Simulation summary

Crystal & Symmetry & Theory & Result \\
\hline
Ca2Al3O6 & I-43m & DFT (PBEsol) & mean linear thermal expansion coefficient at 300 K (full QHA, PBEsol) 4.2 ×10⁻⁶ K⁻¹; fraction of the positive contribution to thermal expansion canceled by modes with negative Grüneisen parameters at 300 K (PBEsol) 30 % \\
La$_{3}$Si$_{6}$N$_{11}$ & P4bm & DFT (PBEsol) & mean linear thermal expansion coefficient at 300 K (full QHA, PBEsol) 3.3 ×10⁻⁶ K⁻¹; fraction of the positive contribution to thermal expansion canceled by modes with negative Grüneisen parameters at 300 K (PBEsol) 5 %; minimum principal thermal expansion coefficient at 300 K (PBEsol) 1.8 ×10⁻⁶ K⁻¹; largest principal CTE at 300 K from PBEsol 4.0 ×10⁻⁶ K⁻¹ \\